DFT results

trigonal germanium(II) telluride [P3m1, #156] by LDA (VWN) -> density of states within about 0.2 eV of the Fermi level 0.111 states/eV per atom
rhombohedral PtTe [R-3m, #166], under uniaxial strain of -1.2% in the [1-100] direction by HSE06+D3(BJ) -> density of states within about 0.2 eV of the Fermi level 0.369 states/eV per atom, mean Fermi velocity 10.13 10⁵ m/s, energy relative to the unstrained cell 0.764 meV/atom, uniaxial stress, positive in tension -1.041 GPa
orthorhombic Ge2Si2TaV [Amm2, #38] by HSE06 -> density of states within about 0.2 eV of the Fermi level 0.298 states/eV per atom
Ta2NiIrPt2Zn2 [C222], -1.6% biaxial strain in the (001) plane by r²SCAN+rVV10 -> density of states within about 0.2 eV of the Fermi level 0.562 states/eV per atom, energy relative to the unstrained cell 9.819 meV/atom, mean in-plane stress, positive in tension -6.948 GPa
cubic AlCu4Ta [F-43m, #216] by mBEEF -> density of states within about 0.2 eV of the Fermi level 0.835 states/eV per atom
trigonal C2Hf3N [P-3m1, #164], [0001]–[1-100] shear strain: +1.8% by MS-B86bl -> density of states within about 0.2 eV of the Fermi level 0.152 states/eV per atom, energy relative to the unstrained cell 2.415 meV/atom, shear stress 3.606 GPa
ScPt2Sn [P63/mmc] by HSE06 -> density of states within about 0.2 eV of the Fermi level 0.297 states/eV per atom
tetragonal CuIn2Zr [P4/mmm, #123] by PBEsol -> density of states within about 0.2 eV of the Fermi level 0.367 states/eV per atom, mean Fermi velocity 5.862 10⁵ m/s, shear modulus (Hill average) 58.74 GPa, Young's modulus (Hill average) 148.6 GPa, elastic constant C11 166.7 GPa, elastic constant C12 72.51 GPa
NbTa2C2 [R-3m], on the lattice of NbV2C2 by SG4 -> density of states within about 0.2 eV of the Fermi level 0.282 states/eV per atom
SrCuGe3 [I4mm], on the lattice of SrPtGe3 by r²SCAN+rVV10 -> density of states within about 0.2 eV of the Fermi level 0.221 states/eV per atom
rhombohedral Ge4Pb3Si [R3m, #160], cell parameters taken from Sn3SiGe4 by PBEsol -> density of states within about 0.2 eV of the Fermi level 0.268 states/eV per atom
AlB2-type HfB2 [P6/mmm], +2% uniaxial strain along [1-100] by r2SCAN -> density of states within about 0.2 eV of the Fermi level 0.094 states/eV per atom, energy relative to the unstrained cell 6.943 meV/atom, uniaxial stress, positive in tension 11.02 GPa